DFT results

crystal, symmetry, system, functional, result
In8Au2PdNi, I4/mmm, -, GGA-PBEsol, bulk modulus 84 GPa
SnCu2Te3, Imm2, (001) in-plane biaxial strain of +1.6%, HSE12s, volume 30 Å³/atom